HfMoCN (P31m), Cr substituting for Mo (6-fold site), 16.7% Cr by PBEsol+DMFT => max. long-lived d moment (PM state) 0.343 Bohr magnetons, largest unscreened (instantaneous) d-shell local moment 1.927 Bohr magnetons
rhombohedral Pd2Te3 (#167) by PBEsol+DMFT => max. long-lived d moment (PM state) 0.010 Bohr magnetons, largest unscreened (instantaneous) d-shell local moment 0.775 Bohr magnetons
FeMnAl2 (P4/mmm), Pt substituting for Fe, 1 in 8 by PBEsol+DMFT (remark: doubtful: the result may owe much to the strain of another method's geometry) => max. long-lived d moment (PM state) 2.898 Bohr magnetons, largest unscreened (instantaneous) d-shell local moment 3.188 Bohr magnetons
orthorhombic manganese dioxide (#58), neutral missing Mn atom, 24-atom host supercell by PBEsol+DMFT => max. long-lived d moment (PM state) 2.794 Bohr magnetons, largest unscreened (instantaneous) d-shell local moment 3.042 Bohr magnetons
monoclinic Cs2P2MnSe6 (#14) by PBEsol+DMFT => max. long-lived d moment (PM state) 4.814 Bohr magnetons, largest unscreened (instantaneous) d-shell local moment 4.833 Bohr magnetons
rhombohedral Zr2W2C3 (#166), substitutional Mo on the W site, on 1 of 8 sublattice sites by PBEsol+DMFT => max. long-lived d moment (PM state) 0.085 Bohr magnetons, largest unscreened (instantaneous) d-shell local moment 1.749 Bohr magnetons
tetragonal CrAl4 (#87) by PBEsol+DMFT => max. long-lived d moment (PM state) 0.744 Bohr magnetons, largest unscreened (instantaneous) d-shell local moment 2.089 Bohr magnetons, ratio of the quasiparticle effective mass to the band mass 1.688
Ag2Cr2TiSe6 (P-31m), (10-10) surface, 10.8 Å film by PBEsol+DMFT => max. long-lived d moment (PM state) 3.279 Bohr magnetons, largest unscreened (instantaneous) d-shell local moment 3.511 Bohr magnetons
hexagonal Hf3Zr3MnSn2 (#189), substitutional As on the Sn site, As doping level: 25% by PBEsol+DMFT => max. long-lived d moment (PM state) 0.541 Bohr magnetons, largest unscreened (instantaneous) d-shell local moment 2.031 Bohr magnetons
tetragonal ScHfCoZn (#99) by PBEsol+DMFT => max. long-lived d moment (PM state) 0.417 Bohr magnetons, largest unscreened (instantaneous) d-shell local moment 1.474 Bohr magnetons, ratio of the quasiparticle effective mass to the band mass 1.350
tetragonal CoNi2Zn(100) (#139), 3.5 Å thick by PBEsol+DMFT => max. long-lived d moment (PM state) 1.540 Bohr magnetons, largest unscreened (instantaneous) d-shell local moment 1.805 Bohr magnetons, ratio of the quasiparticle effective mass to the band mass 6.296
tetragonal TaMn2Ge (#123) by PBEsol+DMFT => max. long-lived d moment (PM state) 0.549 Bohr magnetons, largest unscreened (instantaneous) d-shell local moment 1.919 Bohr magnetons
tetragonal FePt2(101) (#139), 13.2 Å thick by PBEsol+DMFT => max. long-lived d moment (PM state) 2.894 Bohr magnetons, largest unscreened (instantaneous) d-shell local moment 3.046 Bohr magnetons
half-Heusler ZrCoBi by PBEsol+DMFT => max. long-lived d moment (PM state) 0.049 Bohr magnetons, largest unscreened (instantaneous) d-shell local moment 1.353 Bohr magnetons
orthorhombic Cu2HgSiS4 (#31), substitutional Ti on the Hg site, on 1 of 4 sublattice sites by PBEsol+DMFT => max. long-lived d moment (PM state) 1.938 Bohr magnetons, largest unscreened (instantaneous) d-shell local moment 2.140 Bohr magnetons
cubic Fe11Si5 (#221), substitutional Sb on the Si site (site 2 of 3), Sb doping level: 10% by PBEsol+DMFT => max. long-lived d moment (PM state) 2.393 Bohr magnetons, largest unscreened (instantaneous) d-shell local moment 2.638 Bohr magnetons
tetragonal Fe8Si (#139) by PBEsol+DMFT => max. long-lived d moment (PM state) 0.700 Bohr magnetons, largest unscreened (instantaneous) d-shell local moment 1.916 Bohr magnetons, ratio of the quasiparticle effective mass to the band mass 1.844
BaCo2S3 (Cmcm), N substituting for S (4-fold site), 1 in 12 by PBEsol+DMFT => max. long-lived d moment (PM state) 1.012 Bohr magnetons, largest unscreened (instantaneous) d-shell local moment 1.729 Bohr magnetons
hexagonal TaMnGe(10-10) (#189), 11.1 Å thick by PBEsol+DMFT => max. long-lived d moment (PM state) 2.758 Bohr magnetons, largest unscreened (instantaneous) d-shell local moment 3.119 Bohr magnetons
orthorhombic TbNiAl2 (#63) by PBEsol+DMFT => max. long-lived d moment (PM state) 0.000 Bohr magnetons, largest unscreened (instantaneous) d-shell local moment 0.985 Bohr magnetons, ratio of the quasiparticle effective mass to the band mass 1.036
trigonal Mg4Rh2Ag3(10-10) (#164), 3.8 Å thick by PBEsol+DMFT => max. long-lived d moment (PM state) 0.039 Bohr magnetons, largest unscreened (instantaneous) d-shell local moment 0.888 Bohr magnetons, ratio of the quasiparticle effective mass to the band mass 1.039
tetragonal Ru4Ir4Co (#139) by PBEsol+DMFT => max. long-lived d moment (PM state) 0.295 Bohr magnetons, largest unscreened (instantaneous) d-shell local moment 1.574 Bohr magnetons
B19 TiAu (Pmma), (100) surface, 9.2 Å film by PBEsol+DMFT => max. long-lived d moment (PM state) 0.809 Bohr magnetons, largest unscreened (instantaneous) d-shell local moment 1.820 Bohr magnetons, ratio of the quasiparticle effective mass to the band mass 1.650
Y4CoAg (C2/c) by PBEsol+DMFT => max. long-lived d moment (PM state) 0.095 Bohr magnetons, largest unscreened (instantaneous) d-shell local moment 1.419 Bohr magnetons, ratio of the quasiparticle effective mass to the band mass 1.044
tetragonal Fe5Ir(110) (#123), 7.9 Å thick by PBEsol+DMFT => max. long-lived d moment (PM state) 2.631 Bohr magnetons, largest unscreened (instantaneous) d-shell local moment 2.836 Bohr magnetons
tetragonal Fe2CoPd9 (#123) by PBEsol+DMFT => max. long-lived d moment (PM state) 3.014 Bohr magnetons, largest unscreened (instantaneous) d-shell local moment 3.118 Bohr magnetons
monoclinic CoFCl (#11), sheet, thickness 1 layer by PBEsol+DMFT => max. long-lived d moment (PM state) 2.910 Bohr magnetons, largest unscreened (instantaneous) d-shell local moment 2.925 Bohr magnetons
IrCoNiAl3 (Amm2) by PBEsol+DMFT => max. long-lived d moment (PM state) 0.334 Bohr magnetons, largest unscreened (instantaneous) d-shell local moment 1.356 Bohr magnetons, ratio of the quasiparticle effective mass to the band mass 1.447
rhombohedral Y2NiZnO6 (#148) by PBEsol+DMFT => max. long-lived d moment (PM state) 0.034 Bohr magnetons, largest unscreened (instantaneous) d-shell local moment 1.183 Bohr magnetons
tetragonal Cu2InMnSe4 (#121) by PBEsol+DMFT => max. long-lived d moment (PM state) 4.198 Bohr magnetons, largest unscreened (instantaneous) d-shell local moment 4.280 Bohr magnetons
Cr2Rh (Fd-3m) by PBEsol+DMFT => max. long-lived d moment (PM state) 0.176 Bohr magnetons, largest unscreened (instantaneous) d-shell local moment 1.935 Bohr magnetons
rhombohedral Co4NiCu (#146), neutral missing Cu atom, 24-atom host supercell by PBEsol+DMFT => max. long-lived d moment (PM state) 1.098 Bohr magnetons, largest unscreened (instantaneous) d-shell local moment 1.700 Bohr magnetons